Calculated properties

We ran r2SCAN+rVV10 on the band of the bend of CH bonded to two C and Hf (the 4th highest in wavenumber of 5 such; 5 modes per cell) at the reacting site after the step N-H* + Hf(MeCp)2Me(OMe) → N-Hf(MeCp)2(OMe)* + CH4 on (0001)-oriented β-Si3N4 with 6.0 NH2 and 6.0 NH surface species per nm² (slab model with a cell area of 1.5 nm²) (remark: not checked against measurements; the product may have lower forms) and found that its IR intensity per cell from the dynamic dipole normal to the surface is 44 km/mol.

We ran PBEsol on polar o-HfO2 with 6.25% of the cations replaced by La, placed by filling adjacent cation planes normal to its b axis in turn, and 1.56% of the O sites vacant for compensation (stress-free Hf30La2O63 supercell, uniform polarization switching with interchange of the polar and nonpolar layers) (remark: not checked against measurements) and found that its ΔE between final and initial polarization states, E_final − E_initial, with dopants kept on their original sites is 15.5 meV per formula unit and its Psp (half the switching charge along c) is 48.4 μC/cm2.

When In migration by the vacancy mechanism in RhAl in Pm-3m (on Al's site, paired with a vacancy of Al) is calculated with RPBE on r2SCAN geometries (remark: not checked against measurements; activation energies built on it missed their lab check), the barrier to long-range 3D migration is 1.94 eV and the energy of the highest solute–vacancy exchange transition state above the lowest-energy solute–vacancy pair is 1.94 eV.

We ran optB88-vdW//rev-vdW-DF2 on the elementary step CF3C(O)CC(CF3)O* → CF2C(O)CC(CF3)O* + F* on the Al/Cu-terminated θ-CuAl2(101) surface (remark: not checked against measurements) and found that its energy change of the surface reaction, each species adsorbed on its own is -1.40 eV.

When adsorbed MoBr4 + adsorbed Si → adsorbed MoBr3 + adsorbed SiBr on Si-terminated Mo5Si3(110) is calculated with r2SCAN+rVV10//rev-vdW-DF2 (remark: this method puts whole depositions too far uphill), the energy change of the surface reaction, each species adsorbed on its own is -2.05 eV.

We ran HSE06-D3(BJ)//r2SCAN+rVV10 on the reaction O-H* + GaMe3 → O-GaMe2* + CH4 (first ligand exchange) on hydroxylated monoclinic HfO2 (-111) with terminal OH, bridging OH and H2O densities of 2.3, 2.3 and 2.3 nm⁻² respectively (1.31 nm² simulation cell) (remark: r2SCAN+rVV10 missed its lab check on barriers) and found that its ETS relative to separated reactants is -0.38 eV and its reverse reaction barrier relative to the adsorbed product state is 2.01 eV.

We ran HSE06 on Sc on Hf's site next to Ta on Hf's site in HfZrO4 in Pc (an ordered alloy, in its lowest form at each charge) (remark: not checked against measurements) and found that its (+/0) charge transition level above the VBM is 0.59 eV, its pressure coefficient of the (+1/0) transition level relative to the valence band maximum is -3 meV/GPa and its d(EC − ET)/dp, +1/0 level is 14 meV/GPa.

We ran r2SCAN+rVV10 on O2 adsorbed on hydroxylated MgO(111), with 13.1 bridging OH per nm² (coverage 1.09 per nm², intact) (remark: the gap nearly closes, so it's sensitive to the cell and method) and found that its shortest adsorbate-surface O(ads)···H(surf) contact (non-bonded) is 2.37 Å and its largest change in O–O bond distance upon adsorption is 0.005 Å.

When the half-reaction [TiF(OH)4]⁻(aq) + e⁻ ⇌ [TiF(OH)4]²⁻(aq) is calculated with r2SCAN-D4/SMD//B3LYP-D4 with no outer waters and a literature proton hydration energy (remark: the same calculation in ωB97M-V/SMD missed its lab check; the method's mean absolute error on like measurements is 0.26 V), the standard reduction potential vs. SHE is -2.15 V.

We ran r2SCAN+rVV10//rev-vdW-DF2 on SiH4 adsorbed on Si-terminated PtSi(011) (axes b < a < c) carrying 5.7 preadsorbed F per nm² (periodic surface cell of 1.58 square nanometres) (remark: the same calculation in rev-vdW-DF2 missed its lab check on clean surfaces; the surface itself rearranges; the layer rearranges into a lower form than its reference; it may split as it lands) and found that its adsorption energy E_ads (negative = bound) is -0.29 eV and its ΔE_ads relative to the clean surface (positive = weaker adsorption) is -0.05 eV.

We ran rev-vdW-DF2//r2SCAN+rVV10 on the reaction CH3* + H* → CH4(g) (recombinative desorption) at two bonded surface atoms (In-CH3 and P-H) on otherwise clean InP(110) (1.47 nm² cell) (remark: r2SCAN+rVV10 missed its lab check on barriers; a higher saddle may lie on the way) and found that its E_act is 1.71 eV and its reverse reaction barrier relative to the adsorbed product state is 2.04 eV.

We ran r2SCAN+rVV10 on r2SCAN geometries on Co interstitial in a-Hf2Si2O5N2 (mean of per-cell minimum-energy sites) (remark: not checked against measurements; a learned potential made the glass) and found that its (2+/+) charge transition level above the VBM is 1.85 eV, its (+/0) charge transition level above the VBM is 2.19 eV and its (0/−) charge transition level above the VBM is 2.55 eV.

When gaseous SiCl3(NHtBu) (name: (tert-butylamino)trichlorosilane) is calculated with binary-encounter-Bethe (BEB) theory on G0W0 levels//ωB97X-D3(BJ) (remark: this method missed its lab check), the maximum total electron ionization cross section σ_max is 26.5 Å².

When V_O near the HfO2/Ge(001) interface (0.2 Å into the amorphous HfO2 from interface 2, the lower (001) face of Ge against HfO2, at a site bonded to 2 Ge + 1 Hf, Fermi level at the VBM of Ge, against O2 molecules) is calculated with HISS (remark: one site in one model; includes a wider rearrangement of the stack; not checked against measurements), the defect formation energy in charge state 0 is 2.81 eV.

When the gas-phase abstraction MoO2(acac)2 + CH3 → MoO2(CH3C(O)CHC(CH2)O)(acac) + CH4 (acac: acetylacetonate) is calculated with transition-state theory with Eckart tunneling on r2SCAN-D4//ωB97X-D3(BJ) (remark: not checked against measurements), the log10 k at 100 °C (high-pressure limit, k in cm³ molecule⁻¹ s⁻¹) is -15.5, the log10 k at 200 °C (high-pressure limit, k in cm³ molecule⁻¹ s⁻¹) is -15.1, the log10 k at 300 °C (high-pressure limit, k in cm³ molecule⁻¹ s⁻¹) is -14.8 and the log10 k at 400 °C (high-pressure limit, k in cm³ molecule⁻¹ s⁻¹) is -14.6.

We ran r2SCAN on a Zn atom (bonded to 4 O; 3.44 Å from the defect) at interstitial H (charge -1; as a hydroxyl; nearest metals Ga at 2.3 Å, Zn at 2.4 Å, Ga at 2.6 Å, Ga at 2.7 Å and Zn at 2.8 Å) in amorphous Ga-Zn mixed oxide with a molar Ga-to-Zn ratio of 1:2 (remark: such values missed their lab check; a learned potential made the glass; it may ionize in a larger cell; metals trap two of the electrons, and in HSE06 such forms are almost never as stable as charge +1) and found that its C_Q (e²qQ/h) of ⁶⁷Zn is 18.0 MHz and its quadrupolar asymmetry parameter ηQ is 0.15.